At the B3LYP-D3(BJ) level, HF + CF₃COOH (T = 220 °C, p = 20000 Pa) (remark: the pressure is the additive's, beside 1,000 Pa of HF) shows a transition-state energy ETS for the additive-assisted reaction on oxide of 0.26 eV.
According to B3LYP-D3(BJ), HF in the presence of CC(F)(F)C(=O)O at a temperature of 145 °C and a pressure of 3000 Pa (remark: the pressure is the additive's, beside 1,000 Pa of HF) has a transition-state energy ETS for the additive-assisted reaction on oxide of 0.24 eV.